First-principles data

| compound | space group | functional | B0 [GPa] |
|---|---|---|---|
| NaLuRuH6 | F-43m | PET-OMAD-S (machine-learned potential) | 65 |
| TiCuZnSn | Pmmm, orthorhombic | PBEsol | 120 |
| AlB2N2P | I-4m2 | PET-OMAD-S (machine-learned potential) | 204 |
| ZrCuInAl | Pmmm | PET-MAD-S 1.6 (machine-learned potential) | 101 |
| La₂Tl₂SSe₃ | P3m1, trigonal | PET-OMAD-S (machine-learned potential) | 38 |
| Y₃IrNi₂ | P4/mmm, tetragonal | PBEsol | 106 |
| Ca₄Cu₃AuGa₂ | Cm, monoclinic | PET-OMat-S (machine-learned potential) | 51 |
| InAl6Sb3As4 | C2/m | PET-MAD-S 1.6 (machine-learned potential) | 71 |
| GaAlBAs₃ | Imm2, orthorhombic | PBEsol+D3(BJ)-ATM | 90 |
| Ru₂InSn | P4/mmm, tetragonal | HSE06 | 199 |
| CaYTiPt₂ | I4̄m2, tetragonal | PET-OMAD-S (machine-learned potential) | 94 |
| TaRu₅Si₄ | P4/mmm, tetragonal | PBEsol | 276 |
| PdCuZn₂ | Fm3̄m, cubic | PBEsol | 151 |
| Ba₂Cu₂HfSe₄S | Cm, monoclinic | MACE-MPA-0 (machine-learned potential) | 45 |
| Cu2AlGaCl8 | C2 | PET-OMat-S (machine-learned potential) | 6 |
| ZnCd₃SSe₂Te | Amm2, orthorhombic | PBEsol | 51 |